First-principles data

Task: estimate the revTPSS result for the V_In (q = 0) defect in ordered In0.4Al0.6As (Cm, no. 8) (30-atom cell) (remark: doubtful: the moment doesn't fit the electron count, so bands are partly filled on this k-mesh).
Answer: total spin moment m_s of the cell 0.512 μB and maximum site-projected spin moment 0.106 μB

Q: What does PBE give for the Ge_Sb defect in schafarzikite-type NiSb2O4 (1 in 8) (remark: not the ground state)?
A: The total spin moment m_s of the cell is 7.001 μB and the maximum site-projected spin moment is 1.397 μB.

Q: What does PBE give for N substituting for O (next to 3 Al and 1 Mg) in MgZnAl4O8 (F-43m) (3.12% N)?
A: The total spin moment m_s of the cell is 1 μB and the maximum site-projected spin moment is 0.580 μB.

Q: What does PBEsol give for the V_Li (q = 0) defect (site 1 of 2) in Föppl-structure LiO (32-atom cell) (remark: doubtful: the moment doesn't fit the electron count, so bands are partly filled on this k-mesh)?
A: The total spin moment m_s of the cell is 0.515 μB and the maximum site-projected spin moment is 0.027 μB.

Q: What does RPBE give for the Pb_In defect (site 1 of 2) in ordered In0.5Ga0.25Al0.25N (I-4, no. 82) (1 in 8) (remark: doubtful)?
A: The total spin moment m_s of the cell is 0.108 μB and the maximum site-projected spin moment is 0.016 μB.

Q: What does r2SCAN give for Te substituting for I in BaScO2I (C2/c) (1 in 6)?
A: The total spin moment m_s of the cell is 1 μB and the maximum site-projected spin moment is 0.613 μB.

Q: What does PBEsol give for the V_Sb (q = 0) defect (next to 2 Al and 2 In) in ordered In0.25Ga0.25Al0.5Sb (Pmm2, no. 25) (32-atom cell) (remark: doubtful: the moment doesn't fit the electron count, so bands are partly filled on this k-mesh)?
A: The total spin moment m_s of the cell is 0.849 μB and the maximum site-projected spin moment is 0.050 μB.

Q: What does r2SCAN+rVV10 give for the Bi_Sn defect in HfSnPtSe6 (P3m1, no. 156) (1 in 4) (remark: doubtful: the moment doesn't fit the electron count, so bands are partly filled on this k-mesh)?
A: The total spin moment m_s of the cell is 0.556 μB and the maximum site-projected spin moment is 0.034 μB.

Q: What does revPBE give for a neutral Si vacancy in beta-Y2Si2O7 (C2/m) (33-atom cell)?
A: The total spin moment m_s of the cell is 4 μB and the maximum site-projected spin moment is 0.997 μB.

Q: What does PBEsol give for the Pb_Ga defect (site 3 of 4) in Ga4Al3As7 (Cm, no. 8) (1 in 12) (remark: doubtful)?
A: The total spin moment m_s of the cell is 0.367 μB and the maximum site-projected spin moment is 0.040 μB.

Q: What does PBE give for the O_F defect in CrF2 (P21/c, no. 14) (under -1.2% of biaxial strain in the (100) plane, 6.25% O)?
A: The total spin moment m_s of the cell is 31 μB and the maximum site-projected spin moment is 4.045 μB.

Task: estimate the PBEsol result for the Al_Hg defect in K2HgO2 (I4/mmm, no. 139) (1 in 5).
Answer: total spin moment m_s of the cell 1 μB and maximum site-projected spin moment 0.076 μB

Q: What does PBEsol give for the V_Si (q = 0) defect in alpha-cristobalite SiO2 (P41212, no. 92) (24-atom cell)?
A: The total spin moment m_s of the cell is 4 μB and the maximum site-projected spin moment is 0.569 μB.

Q: What does r2SCAN give for the V_P (q = 0) defect (site 4 of 6) in Al12P9Sb2As (Cm, no. 8) (24-atom cell) (remark: doubtful: the moment doesn't fit the electron count, so bands are partly filled on this k-mesh)?
A: The total spin moment m_s of the cell is 0.891 μB and the maximum site-projected spin moment is 0.113 μB.

Q: What does PBEsol give for the Cl_O defect (site 3 of 4) in ordered Hf0.25Ti0.75O2 (P2/m, no. 10) (6.25% Cl)?
A: The total spin moment m_s of the cell is 0.995 μB and the maximum site-projected spin moment is 0.378 μB.

Q: What does PBEsol give for the Sb_Ti defect in ordered Hf0.25Zr0.5Ti0.25O2 (I-4, no. 82) (1 in 4)?
A: The total spin moment m_s of the cell is 0.999 μB and the maximum site-projected spin moment is 0.237 μB.

Task: estimate the LDA result for the In_Sn defect in ordered Sn0.5Ge0.5S2 (P3m1, no. 156) (1 in 4).
Answer: total spin moment m_s of the cell 0.948 μB and maximum site-projected spin moment 0.130 μB

Q: What does PBE give for the W_i (q = 0) defect in WO3 (P4/mmm, no. 123) (under -0.5% of biaxial strain in the (001) plane, 32-atom cell) (remark: doubtful: the moment doesn't fit the electron count, so bands are partly filled on this k-mesh)?
A: The total spin moment m_s of the cell is 1.825 μB and the maximum site-projected spin moment is 1.929 μB.

Q: What does PBE+D3(BJ) give for C substituting for P (next to 3 Al and 1 In) in In4AlP3As2 (R3m) (16.7% C) (remark: doubtful)?
A: The total spin moment m_s of the cell is 0.281 μB and the maximum site-projected spin moment is 0.127 μB.

Task: estimate the PBEsol result for a neutral F vacancy in CoF2 (P42/mnm) (under -1.6% of biaxial strain in the (001) plane, 24-atom cell).
Answer: total spin moment m_s of the cell 23 μB and maximum site-projected spin moment 2.502 μB

Q: What does PBE give for the V_Tl (q = 0) defect in TlAlPAs (P3m1, no. 156) (36-atom cell) (remark: doubtful)?
A: The total spin moment m_s of the cell is 0.001 μB and the maximum site-projected spin moment is 0.000 μB.

Task: estimate the rev-vdW-DF2 result for a neutral Zn vacancy in MgZnO2 (P-4m2) (32-atom cell).
Answer: total spin moment m_s of the cell 2 μB and maximum site-projected spin moment 0.261 μB

Task: estimate the PBE result for a neutral Li interstitial in LiBiF6 (R-3) (32-atom cell).
Answer: total spin moment m_s of the cell 1 μB and maximum site-projected spin moment 0.209 μB

Q: What does HSE06 give for N substituting for C (next to 4 Si) in HfSiC2 (P3m1) (25% N) (remark: doubtful)?
A: The total spin moment m_s of the cell is 0.040 μB and the maximum site-projected spin moment is 0.011 μB.